First-principles data

Si dangling bond (backed by three N) near the interface of SiO2 on Si3N4 (model 2), at a depth of 2.3 Å in amorphous Si3N4 from interface 1 by TASK (remark: one site in one model; the same calculation in HSE06 missed its lab check) → defect level (+1/0) above EV of a-Si3N4 0.89 eV, defect level (0/-1) above EV of a-Si3N4 2.51 eV